DFT results

r²SCAN+rVV10 predicts that Ac5GaTe8 (I-4, No. 82) has a shortest Ga–Te bond length of 3.33 Å and a shortest Ac–Te bond length of 3.34 Å.